First-principles data

orthorhombic molybdenum monoboride (1 5 0) by r2SCAN+rVV10 → surface energy 3.4 J/m²
rhombohedral Y2W2O7 (R3m) by DFT (r2SCAN) → shear modulus 55 GPa, Young's modulus 151 GPa
orthorhombic niobium(V) oxide (Pmmn) by hybrid DFT (HSE06) → theoretical band gap 3.7 eV; vs measured: Nb2O5 (orthorhombic, Pbam): band gap = 3.5 eV
triclinic Sr2FeN2 (P-1) by DFT (r2SCAN) → bulk modulus 74 GPa
Sc4Mg3Cu (P4/mmm) by linear response in PBEsol → electron-phonon coupling λ 0.41
In2Te5 (C2/m) by hybrid DFT (HSE06) → theoretical band gap 1.1 eV
monoclinic CsTlSiS3 (C2/m) by r2SCAN+rVV10 → formation energy -1.0 eV per atom
hexagonal LuInO3 (P6_3cm) by DFT (r2SCAN) → lattice thermal conductivity along a at 300 K by the Boltzmann equation in r2SCAN 8.76 W/(m K), lattice thermal conductivity along b at 300 K by the Boltzmann equation in r2SCAN 8.76 W/(m K), lattice thermal conductivity along c at 300 K by the Boltzmann equation in r2SCAN 10.71 W/(m K), free path beyond which half of the heat is carried at 300 K by the Boltzmann equation in r2SCAN 114.7 nm, mean lattice thermal conductivity with one isotope of each element at 300 K by the Boltzmann equation in r2SCAN 9.48 W/(m K), share of the heat-carrying phonons' scattering that is by four-phonon collisions at 300 K by the Boltzmann equation in r2SCAN 4.0 %
rhombohedral Sb3AsTe3 (R-3m) by r2SCAN+rVV10 → density 6.39 g/cm³, energy above competing phases 22 meV/atom, cohesive energy 2.78 eV/atom, states at Fermi level 0.04 per eV per atom
triclinic BGGS (P1) by G0W0 from r2SCAN (with r2SCAN's spin-orbit coupling added) → theoretical least direct gap by G0W0 with spin-orbit coupling 4.40 eV, theoretical excess of the least direct gap over the band gap by G0W0 with spin-orbit coupling 0.10 eV
CuHg2AlTe4 (I-4), temperature: 300, bands: hse06, carriers: electrons, doping: 19 by strained cells' stresses (r2SCAN+rVV10) → longitudinal modulus, as AMSET was given it 76 GPa
orthorhombic ZrTa2C3 (1 0 3) (Immm) by DFT (r2SCAN) → surface energy 1.7 J/m²